Computed values

* CdMgScSr, (110) surface slab, film thickness ~8 Å: DFT (PBEsol) average DOS within approximately ±0.2 eV of the Fermi level 1.208 states/eV per atom
* PbGeSi14 (P-42m), neutral Si interstitial, 32-atom cell, from the pure elements: DFT (PBE) (remark: doubtful: it includes the strain energy of another functional's geometry) ΔEf 2.48 eV
* hexagonal MnB₂ (manganese diboride) (P6/mmm), neutral point defect V_B, periodic cell with 24 atoms: DFT (PBEsol) average DOS within approximately ±0.4 eV of the Fermi level 0.342 states/eV per atom, total spin moment per cell 0.000 Bohr magnetons, largest single-site spin moment (m_max) 2.029 Bohr magnetons
* zinc blende mercury selenide(1 1 0) surface (F4̄3m), thickness t = 11.1 Å: HSE06 hybrid DFT calculated energy gap 0.94 eV; vs experiment: bulk HgSe (F-43m): band gap 0.0 eV (zero-gap material)
* rhombohedral AlInO₃(112̄0) surface (R3m), thickness t = 8.2 Å: HSEsol calculated energy gap 2.87 eV
* CoFe, (110) surface slab, ~12 Å thick, outermost Fe replaced by Al: DFT-LDA calculated energy gap 0.00 eV
* monoclinic Al₅As₆Ga (C2/m), neutral point defect Ga_Al (site 3 of 3), 36-atom cell, chemical potentials of the pure elements: PET-OMat-S (machine-learned potential) ΔEf 0.49 eV
* CInTi₂ MAX phase(112̄0) surface, thickness t = 6.2 Å: DFT (PBEsol) surface energy per unit area 2.42 J/m^2
* orthorhombic Ni₂Si (dinickel silicide) (Pnma), (1 0 0)-oriented surface, thickness t = 7.4 Å: revPBE (remark: doubtful: it includes the strain energy of another functional's geometry) surface energy per unit area 1.84 J/m^2
* cubic ordered Cs₀.₅K₀.₅B₃H₃ (F4̄3m): PET-OMat-S (machine-learned potential) average volume per atom 14.8 Å3/atom
* rhombohedral C₂Hf₅N₃ (R3̄m): PET-OMAD-S (machine-learned potential) average volume per atom 11.7 Å3/atom
* orthorhombic AsGa₂InP₂(1 0 0) surface (Imm2), thickness t = 8.1 Å: HSE06@PBE calculated energy gap 1.93 eV
* orthorhombic HfN₄NbTi₂ (Pmm2), neutral point defect V_Nb, periodic cell with 32 atoms: DFT (PBE) mean radial displacement of the defect's first coordination shell (positive outward) 0.016 Å, maximum host-atom displacement 0.100 Å
* trigonal ordered Cd₀.₅Zn₀.₅Se(112̄0) surface (P3m1), thickness t = 6.2 Å: PBEsol+D3(BJ) EA 3.98 eV
* ZrSiGe2O8 (P2/m): TASK calculated energy gap 2.83 eV
* fcc iron(0 0 1) surface, thickness t = 14.0 Å: revPBE (remark: not the ground state) net spin moment 2.57 μB per atom
* tetragonal ordered Al₀.₅Ga₀.₅N (P4/mmm): r2SCAN meta-GGA average volume per atom 8.9 Å3/atom
* Nb3Sn (Pm-3m), (111) surface, 7.2 Å film: PET-OMat-S (machine-learned potential) surface energy per unit area 1.57 J/m^2
* Ru (ruthenium), (0001) surface slab, film thickness ~9 Å: DFT (PBE) average DOS within approximately ±0.2 eV of the Fermi level 1.269 states/eV per atom
* cubic Laves phase CaPt₂, point defect Na_Ca, 1-in-8 replacement: DFT (PBE) substitutional energy 1.26 eV
* triclinic WO₃ (tungsten trioxide) (P1̄), neutral point defect V_O (site 1 of 12), periodic cell with 32 atoms: DFT (PBE) (remark: doubtful: the moment doesn't fit the electron count, so bands are partly filled on this k-mesh) total spin moment per cell 0.666 Bohr magnetons, largest single-site spin moment (m_max) 0.171 Bohr magnetons
* GaScO3 (R32): MACE-MPA-0 (machine-learned potential) average volume per atom 11.0 Å3/atom
* tetragonal ordered Ti₀.₅Zr₀.₅N (P4/mmm), neutral point defect V_Ti, 32-atom cell, chemical potentials of the pure elements: DFT (PBE) ΔEf 2.55 eV
* ScN (scandium nitride), (110) surface slab, ~10 Å thick, outermost Sc replaced by Zr: DFT-LDA vacuum work function 3.20 eV
* SiS2 (P42/nmc), sheet, 2 layers: PBE+D3(BJ) energy of cleavage 0.32 J/m^2
* cubic ordered Ga₀.₂₅Al₀.₇₅N (P4̄3m), point defect C_N, 1-in-16 replacement: DFT-LDA total spin moment per cell 1 Bohr magnetons, largest single-site spin moment (m_max) 0.161 Bohr magnetons
* rhombohedral GeSb₂SeTe₃ (R3m), 2D form, 1L: DFT-LDA (remark: doubtful: it includes the strain energy of another functional's geometry) E_f -0.02 eV per atom
* hexagonal CdPb (P6̄m2): DFT (PBEsol) average volume per atom 26.1 Å3/atom
* rhombohedral AgTaO₃ (silver tantalate) (R3̄c), (112̄0)-oriented surface, thickness t = 8.2 Å: DFT-LDA (remark: doubtful: it includes the strain energy of another functional's geometry) surface energy per unit area 1.50 J/m^2
* tetragonal LaSbTe(1 0 0) surface (P4/nmm), thickness t = 8.7 Å: PET-OMat-S (machine-learned potential) surface energy per unit area 0.63 J/m^2
* tetragonal GeSc₂Te₄ (I4̄m2), point defect Sn_Sc (site 2 of 2), 1-in-10 replacement: DFT (PBE) average distance from the dopant site to its 6 nearest neighbors 3.103 Å
* HfSnS2Se2 (Cm): DFT (PBEsol) (remark: doubtful: it includes the strain energy of another functional's geometry) E_f -0.87 eV per atom